antimonselite (Sb$_2$Se$_3$) was studied in HSE06+D3, where its theoretical minimum direct band gap equals 1.469 eV and its hole effective mass m$_h$* harmonically averaged over directions equals 0.660 m₀. Measurements on it find a smallest direct gap of 1.17 eV (orthorhombic, 298 K). Zr$_3$NiLiCuAl$_3$ (space group P$\bar{6}$2c, hexagonal) was studied in HSE06, where its D(E) averaged from about 0.4 eV below to about 0.4 eV above E$_F$ equals 0.376 states/eV per atom.